Fe3Ge (space group Fm-3m), -2.4% uniaxial strain along [111] by hybrid DFT (HSE06) (remark: without LO-TO splitting) -> highest zone-center phonon 297 cm-1
Hf2Sn (space group I4/mcm, tetragonal) by PET-OMat-S (machine-learned potential) (remark: without LO-TO splitting) -> highest zone-center phonon 244 cm-1
HfPtNiIn (space group F-43m) by PET-OMat-S (machine-learned potential) (remark: without LO-TO splitting) -> highest zone-center phonon 156 cm-1
Ca2MgCrO6 (space group I4/m, tetragonal) by hybrid DFT (HSE06) (remark: without LO-TO splitting) -> highest zone-center phonon 820 cm-1